Calculated properties

compound; system; theory; remark; initial-state Ga 1s binding energy relative to the average for gallium in the defect-free film [eV]; initial-state Ga 1s core-level binding energy shift relative to the same atom in the defect-free structure [eV]
low-density a-InGaZnO4 (ρ = 4.75 g/cm³); "Ga atom (bonded to 4 O; 2.44 Å from the defect) at interstitial H (charge +1; as a hydroxyl; nearest metals Ga at 2.4 Å, In at 2.7 Å, Zn at 2.9 Å, In at 2.9 Å and Zn at 3.2 Å)"; r2SCAN; "not checked against measurements; a learned potential made the glass; without the cell's charged background, about 0.2 eV higher per unit of positive charge; with the core hole its sign may differ"; 0.22; 0.58